{"compound": "amorphous HfO2 with 6.7 OH per 100 Å² of surface", "system": "reaction [C4H7O2]* + Hf(NMe2)4 → NMe2* + [C4H7O2]Hf(NMe2)3* (Hf(NMe2)4 = tetrakis(dimethylamido)hafnium) at a full inhibitor layer of butanoic acid (bound by nPrCOOH + OH* → C4H7O2* + H2O; 5.0 per nm²), less one molecule per cell,, 1.19 nm² supercell, gas pressure 10 Pa", "method": "transition-state theory on rev-vdW-DF2//r2SCAN+rVV10", "remark": "not checked against measurements; a higher saddle may lie on the way; from a constrained structure, not a true saddle; one patch of a glass that a learned potential made; with estimated vibrations", "base-10 logarithm of the unimolecular rate constant from the adsorbed state in s⁻¹ at 250 °C": -22.9}
{"compound": "clean (110) facet of W", "system": "reaction [C4H9S]* + LaCp3 → C5H5* + [C4H9S]La(C5H5)2 (LaCp3 = tris(cyclopentadienyl)lanthanum) at a full inhibitor layer of butanethiol (bound by BuSH → C4H9S* + ½ H2; 6.1 per nm²), less one molecule per cell,, 1.48 nm² supercell, gas pressure 10 Pa", "method": "transition-state theory on optB88-vdW//r2SCAN+rVV10", "remark": "not checked against measurements; from a constrained structure, not a true saddle; the reference layer relaxed to a lower form; with estimated vibrations", "base-10 logarithm of the unimolecular rate constant from the adsorbed state in s⁻¹ at 250 °C": -35.2}
{"compound": "dried amorphous SiO2 surface exposing strained Si sites (free OH density 1.4 nm⁻²)", "system": "reaction Ru(tmm)(CO)3 → Ru(tmm)(CO)2* + CO (Ru(tmm)(CO)3 = tricarbonyl(trimethylenemethane)ruthenium) at a full inhibitor layer of (dimethylamino)trimethylsilane (bound by SiMe3(NMe2) → SiC3H9* + C2H6N*; 0.7 per nm²), 1.45 nm² supercell, gas pressure 10 Pa", "method": "transition-state theory on HSE06-D3(BJ)//r2SCAN+rVV10", "remark": "not checked against measurements; one patch of a glass that a learned potential made; the slab has a lower form; with estimated vibrations", "base-10 logarithm of the unimolecular rate constant from the adsorbed state in s⁻¹ at 250 °C": -2.8}
{"compound": "clean (111) facet of Cu", "system": "reaction [C6H4N3]* + Ru(tmm)(CO)3 → [C6H4N3]Ru(tmm)(CO)2* + CO (Ru(tmm)(CO)3 = tricarbonyl(trimethylenemethane)ruthenium) at a full inhibitor layer of benzotriazole (bound by benzotriazole → C6H4N3* + ½ H2; 4.7 per nm²), 1.48 nm² supercell, gas pressure 10 Pa", "method": "transition-state theory on optB88-vdW//r2SCAN+rVV10", "remark": "not checked against measurements; from a constrained structure, not a true saddle; with estimated vibrations", "base-10 logarithm of the unimolecular rate constant from the adsorbed state in s⁻¹ at 250 °C": -26.2}